DFT results

[DFT (r2SCAN)] Ti3GaC2 (P63/mmc): G = 137 GPa, Young modulus = 325 GPa
[DFT (r2SCAN)] Ba3Nb2O8 (R-3): G = 28 GPa, Young modulus = 75 GPa
[DFT (r2SCAN)] Ti3VC2Sb2 (P3m1): G = 78 GPa, Young modulus = 200 GPa
[r²SCAN+rVV10] BaGePd₂ (Pmmn, orthorhombic): G = 19 GPa, Young modulus = 51 GPa
[DFT (r2SCAN)] V6AlSn (P4/mmm): G = 68 GPa, Young modulus = 174 GPa
[DFT (r2SCAN)] B₆Ra (Pm3̄m, cubic): G = 141 GPa, Young modulus = 320 GPa
[DFT (r2SCAN)] Ag3PS4 (Pmn21): G = 11 GPa, Young modulus = 32 GPa
[DFT (r2SCAN)] O₁₂SrW₄ (Im3̄m, cubic): G = 139 GPa, Young modulus = 351 GPa
[DFT (PBEsol)] RuScTcZr (F4̄3m, cubic): G = 62 GPa, Young modulus = 167 GPa
[DFT (r2SCAN)] O₄PtV (I4₁md, tetragonal): G = 106 GPa, Young modulus = 280 GPa
[DFT (r2SCAN)] Al₂WZn (I4/mmm, tetragonal): G = 120 GPa, Young modulus = 290 GPa
[r²SCAN+rVV10] In2Sn3S7 (P21/m): G = 26 GPa, Young modulus = 65 GPa